LaPtAs [I41md], (110) surface, 5.9 Å film | r2SCAN+SOC | ionization energy 3.65 eV
tetragonal Pb3SeTe2(001) slab [P4/nmm], 18.8 Å thick film | PBEsol | ionization energy 4.51 eV
rhombohedral Ga4BAs3Sb2(11-20) slab [R3m], 6.0 Å thick film | r2SCAN | ionization energy 5.07 eV
hexagonal germanium(IV) oxide(10-11) slab, 3.4 Å thick film | HISS | ionization energy 8.63 eV
trigonal Hf3S2SeTe3 [P31m], nanosheet, 3-layer-thick film | r2SCAN+D3(BJ) | ionization energy 4.84 eV
CsZnI3 [C2/m], (001) surface, 12.3 Å film | LDA | ionization energy 5.41 eV
orthorhombic Ca2SrTe3(010) slab [Immm], 12.8 Å thick film | SCAN+rVV10 | ionization energy 4.85 eV
Nb2O3 [R-3], (0001) surface, 9.6 Å film | HSE06 | ionization energy 5.11 eV
CdZn4SeTe4 [R3m], (11-20) surface, 8.6 Å film | PBEsol | ionization energy 5.30 eV
rhombohedral MgTe (magnesium telluride) [R-3m], nanosheet, 2-layer-thick film | HSEsol | ionization energy 6.31 eV
monoclinic B3PAsSb(010) slab [Cm], 6.8 Å thick film | MS1 | ionization energy 5.63 eV
tetragonal Sn2Pb2S3Se(110) slab [P4mm], 8.8 Å thick film | LDA | ionization energy 4.59 eV
monoclinic ZnCdMg2O4(010) slab [Cm], 6.7 Å thick film | r2SCAN+rVV10 | ionization energy 5.85 eV
tetragonal MoSc2O6(001) slab [P42/mnm], 13.9 Å thick film | HISS | ionization energy 5.63 eV
tetragonal ScSr2O3F(100) slab [P4/nmm], 10.1 Å thick film | r2SCAN+D3(BJ)-ATM | ionization energy 4.16 eV
ScO2 [C2/m], (010) surface, 8.4 Å film | r2SCAN+D3(BJ) | ionization energy 4.78 eV
monoclinic MoSi2O6(001) slab [C2/c], 9.7 Å thick film | HSE06 | ionization energy 7.96 eV
monoclinic AlGaN2(010) slab [Cm], 6.3 Å thick film | PBEsol | ionization energy 5.94 eV
rhombohedral Bi2MgTe4 [R-3m], nanosheet, 1-layer-thick film | HSE06+D3 | ionization energy 5.49 eV
monoclinic Pd2Te2SeS(100) slab [P21], 6.1 Å thick film | r2SCAN | ionization energy 5.10 eV
Rb4OBr2 [I4/mmm], (100) surface, 8.1 Å film | optPBE-vdW | ionization energy 2.38 eV
monoclinic PtSrBaO3(100) slab [C2/m], 12.9 Å thick film | HSE06 | ionization energy 2.92 eV
rhombohedral Al5PSb4(11-20) slab [R3m], 4.3 Å thick film | PBEsol | ionization energy 5.31 eV
monoclinic MgSbSe2I(010) slab [C2/m], 4.0 Å thick film | r2SCAN | ionization energy 6.24 eV